DFT results

PtS2O8 (space group C2/m, #12) / r2SCAN+rVV10 / electron effective mass 2.80 electron masses
Sr3As2O (space group Pbam, #55) / r2SCAN+rVV10 / electron effective mass 0.65 electron masses